First-principles data

ordered Sc$_{0.8}$In$_{0.2}$N (I4/m, No. 87) | AM05 | mean electron effective mass 0.56 electron masses
ordered WSe$_{0.5}$Te$_{1.5}$ (Pmm2, No. 25) | GLLB-SC | mean electron effective mass 0.51 electron masses
SnHgSe$_2$ (Cm, No. 8), 2D form, layer count 4 | PBE+D3(BJ) | mean electron effective mass 0.22 electron masses
Si$_2$GeO$_6$ (C222, No. 21) | GGA-PBEsol | mean electron effective mass 0.54 electron masses